{"formula": "Ir1 Mn3 Rh1 Se8", "sg": "No. 8", "case": "2 GPa", "xc": "DFT (PBEsol)", "remark": "not the ground state", "near-Fermi-level density of states (DOS, window half-width ≈ 0.4 eV) [states/eV per atom]": 0.583, "spin polarization near E_F [%]": 6.29, "largest local magnetic moment (spin contribution) [Bohr magnetons]": 3.590}
{"formula": "In2 O5 Sn2", "sg": "No. 164", "case": "using the In2Zn2O5 cell parameters", "xc": "r2SCAN+rVV10", "calculated band gap [eV]": 0.00}
{"formula": "Au2 Cu1 Sc3", "sg": "No. 164", "xc": "DFT (r2SCAN)", "average volume per atom [Å³ per atom]": 18.7}
{"formula": "Ni3HgAl2", "sg": "P4/mmm", "xc": "DFT (PBEsol)", "ΔH_f [eV atom⁻¹]": -0.42}
{"formula": "Rb4AuI2Cl", "sg": "P-1", "xc": "PET-OMat-S (machine-learned potential)", "speed of sound (shear waves, polycrystal) [km s⁻¹]": 1.189, "θ_D^el [K]": 108.9}
{"formula": "Ba6 Hg1 In3 Zn2", "sg": "No. 71", "xc": "PET-OMat-S (machine-learned potential)", "average volume per atom [Å³ per atom]": 37.8}
{"formula": "Cl4 H2 Si2", "sg": "No. 14", "case": "uniaxial [001] strain of +1.5%, laterally clamped", "xc": "MS-PBEl", "remark": "doubtful", "m_e* [m₀]": 2.02}
{"formula": "Ni2In-type calcium hydride", "sg": "No. 194", "case": "relaxed from Cmcm", "xc": "RPA@r2SCAN", "energy difference ΔE with respect to the P63/mmc phase [meV per atom]": 0.00}
{"formula": "Be2 S7 Zn5", "sg": "No. 160", "xc": "DFT (PBEsol)", "average volume per atom [Å³ per atom]": 17.8}
{"formula": "Ge2 N2 O1", "sg": "No. 44", "case": "biaxially strained by +1% in the (100) plane", "xc": "r2SCAN+rVV10", "hole conductivity effective mass (directional harmonic mean) [m₀]": 1.347, "energy relative to the unstrained structure [meV per atom]": 1.140, "average in-plane normal stress (+ tensile, − compressive) [GPa]": 1.758}
{"formula": "LiBa4TaNb2O12", "sg": "I4/mmm", "case": "on the lattice of LiSr4TaNb2O12", "xc": "MN15", "calculated minimum direct band gap [eV]": 5.882}
{"formula": "Ni3P-type Ta3Ge", "case": "using the Ta3Si cell parameters", "xc": "PET-MAD-S 1.6 (machine-learned potential)", "incompressibility [GPa]": 197}
{"formula": "Sc3Ni4Zn2", "sg": "C2/m", "case": "on the lattice of Sc3Pd4Zn2", "xc": "DFT (r2SCAN)", "near-Fermi-level density of states (DOS, window half-width ≈ 0.2 eV) [states/eV per atom]": 0.631, "Hill-averaged shear modulus G_H [GPa]": 23.93, "Young's modulus (Voigt–Reuss–Hill average) [GPa]": 62.42, "VRH Poisson's ratio": 0.304, "aggregate compressional wave velocity V_P [km s⁻¹]": 3.934, "speed of sound (shear waves, polycrystal) [km s⁻¹]": 2.088}
{"formula": "Co1 In1 Ni2 Sb1", "sg": "No. 187", "xc": "DFT (PBEsol)", "lowest zone-center optical phonon frequency (negative if imaginary) [cm⁻¹]": 86.18}
{"formula": "Nb2Si3C5", "sg": "I-4m2", "case": "-2.4% biaxial strain in the (001) plane", "xc": "SevenNet-l3i5 (machine-learned potential)", "energy relative to the unstrained structure [meV per atom]": 10.74, "average in-plane normal stress (+ tensile, − compressive) [GPa]": -5.887}
{"formula": "Mo2RhAg5", "sg": "Amm2", "xc": "DFT (r2SCAN)", "mass density [g cm⁻³]": 10.55, "avg. NN distance r_NN [angstrom]": 2.690, "cell parameter a [angstrom]": 4.551, "unit-cell edge length b [angstrom]": 5.522, "unit cell dimension c [angstrom]": 10.45, "mean bond length between the Ag site and its 12 nearest neighbours [angstrom]": 2.868}